Calculated properties

| compound | symmetry | case | theory | result |
|---|---|---|---|---|
| CdZnSe2 | P3m1 | -3.6% biaxial strain in the (0001) plane | PBEsol+D3(BJ) | volume 23 Å³ per atom |
| ZnCoSe₂ | P4̄m2, no. 115 | - | PBEsol+DMFT | computed band-gap energy 1.9 eV |